Computed values

When MAX-phase Ta$_{2}$GaC (+2.4% biaxial strain in the (0001) plane, other dimensions held) is calculated with DFT-HSE06, the density of states N(E) averaged over approximately E$_{F}$ ± 0.2 eV is 0.334 states/eV per atom, the elastic strain energy is 22.46 meV atom⁻¹ and the mean in-plane stress (negative in compression) is 9.737 GPa. We ran DFT-HSE06 on hexagonal TiNiAs (space group No. 194) (on the lattice of HfNiAs) and found that its density of states N(E) averaged over approximately E$_{F}$ ± 0.2 eV is 0.466 states/eV per atom, its spin polarisation near the Fermi level is 17.96 % and its max. atomic spin moment m$_{s}$ is 0.128 μB. We ran HSE12 on V4RhAu3 (space group I4/mmm) (remark: doubtful: a missing or small moment may come from starting with too little spin, or none) and found that its density of states N(E) averaged over approximately E$_{F}$ ± 0.2 eV is 0.440 states/eV per atom. We ran MS2 on WO2 (space group Fm-3m) and found that its density of states N(E) averaged over approximately E$_{F}$ ± 0.2 eV is 1.513 states/eV per atom and its avg. Fermi velocity v$_{F}$ is 1.970 10⁵ m/s. We ran DFT-r2SCAN on tetragonal GdSnC (space group No. 129) (on the lattice of GdSnO) and found that its density of states N(E) averaged over approximately E$_{F}$ ± 0.2 eV is 0.605 states/eV per atom and its max. atomic spin moment m$_{s}$ is 6.897 μB. When tetragonal Ca$_{2}$VO$_{4}$ (space group No. 139) is calculated with PBEsol+SOC, the density of states N(E) averaged over approximately E$_{F}$ ± 0.2 eV is 0.301 states/eV per atom, the max. atomic spin moment m$_{s}$ is 0.697 μB and the maximum absolute site-resolved orbital moment m$_{orb}$ is 0.022 μB. When orthorhombic TaWMo$_{2}$As$_{4}$ (space group No. 38) is calculated with optPBE-vdW, the density of states N(E) averaged over approximately E$_{F}$ ± 0.2 eV is 0.415 states/eV per atom. When Ti3Mg2 (space group R-3m) (-1.6% biaxial strain in the (0001) plane) is calculated with r2SCAN-L, the density of states N(E) averaged over approximately E$_{F}$ ± 0.2 eV is 1.087 states/eV per atom, the spin polarisation near the Fermi level is 0.25 % and the max. atomic spin moment m$_{s}$ is 0.801 μB. When cubic niobium nitride (NbN) (space group No. 221) is calculated with DFT-r2SCAN, the density of states N(E) averaged over approximately E$_{F}$ ± 0.2 eV is 0.795 states/eV per atom. We ran WC on face-centered cubic gold (+2% uniaxial strain along [110]) and found that its density of states N(E) averaged over approximately E$_{F}$ ± 0.2 eV is 0.277 states/eV per atom, its avg. Fermi velocity v$_{F}$ is 13.75 10⁵ m/s, its intraband plasma frequency ω$_{p}$ (isotropic average) is 9.027 eV, its ⟨ρλ⟩ (orientational average) is 8.429 10⁻¹⁶ Ω m² and its σ$_{uniaxial}$ (tensile > 0) is 2.138 GPa. When unstrained Au (Fm-3m) is measured, the plasma energy is 9.1 eV (Drude plasma energy). When Sn2Ge3 (space group R-3m) is calculated with DFT (LDA), the density of states N(E) averaged over approximately E$_{F}$ ± 0.2 eV is 0.097 states/eV per atom. When Ta2N (space group P63/mmc) is calculated with DFT-PBEsol, the density of states N(E) averaged over approximately E$_{F}$ ± 0.2 eV is 0.493 states/eV per atom. When tetragonal NiPtCu$_{8}$ (space group No. 83) is calculated with r2SCAN+rVV10+SOC (remark: doubtful), the density of states N(E) averaged over approximately E$_{F}$ ± 0.2 eV is 0.435 states/eV per atom. When In4GaP3Bi2 (space group Imm2) is calculated with r2SCAN+SOC, the density of states N(E) averaged over approximately E$_{F}$ ± 0.2 eV is 0.038 states/eV per atom. When tetragonal Zn$_{2}$GaAl$_{2}$ (space group No. 139) is calculated with DFT-PBEsol, the density of states N(E) averaged over approximately E$_{F}$ ± 0.2 eV is 0.308 states/eV per atom, the intraband plasma frequency ω$_{p}$ (isotropic average) is 8.210 eV, the intraband plasma energy for polarisation parallel to the basal plane is 9.070 eV, the unscreened plasma frequency along c is 6.137 eV, the ⟨ρλ⟩ (orientational average) is 9.498 10⁻¹⁶ Ω m² and the basal-plane ρλ is 7.959 10⁻¹⁶ Ω m². We ran AM05 on hexagonal TaWS$_{4}$ (space group No. 187) and found that its density of states N(E) averaged over approximately E$_{F}$ ± 0.2 eV is 0.389 states/eV per atom.